Simulation summary

BiCrO<sub>4</sub>F (20-1) surface [#12], O-terminated, with Bi beneath, from the bulk band edges
functional: HSE06
electron affinity χ: 4.4 eV

CaMnF<sub>5</sub> (10-2) surface [#15], F-terminated, with CaMnF<sub>3</sub> beneath, from the bulk band edges
functional: HSE06
electron affinity χ: 4.0 eV